DFT results

With GGA-PBEsol, we obtain for an aluminum-for-iron substitution in FeMnGe in Pmmn (1 out of 8) a substitution energy of 0.2 eV.
Calculations on the In₅ZnPd₆ (010) surface in C2/m (6.8 Å thick film) with HISS (remark: doubtful: it includes the strain energy of another functional's geometry) yield a surface energy of 1.0 J/m2.
With HSE06 hybrid DFT, we obtain for the BaBF₅ (100) surface in Pmn2₁ (9.9 Å thick film) a theoretical smallest direct gap of 8.606 eV.
With HSE06 hybrid DFT, we obtain for the (110) surface of Sc5Ir4Ga in P4/mmm (9.1 Å film) (remark: doubtful: the k-mesh, or the interpolation on it, may be too coarse) a work function of 4.1 eV.
Calculations on the Al₄RhY₂Ge₂ (101) surface in I4/mmm (8.1 Å thick film) with r2SCAN meta-GGA yield a work function of 4.0 eV.
With r2SCAN+SOC, we obtain for a zinc-for-indium substitution (site 1 of 2) in In₃Ca₂ in Fdd2 (1 out of 18) (remark: doubtful: it includes the strain energy of another functional's geometry) a substitution energy of 0.6 eV.
With MS1, we obtain for a neutral H interstitial in La2Ni3AuAs4 in P-4m2 (30-atom cell) a density of states within about 0.4 eV of the Fermi level of 0.408 states/eV per atom.
Calculations on an indium-for-molybdenum substitution in Al₅Mo in R3̄c (1 out of 8) with r2SCAN meta-GGA yield a lattice constant a of 4.912 Å, a lattice constant c of 26.61 Å, a mean distance from the doped site to its 12 nearest neighbours of 2.894 Å and a change in volume per atom of 1.888 %.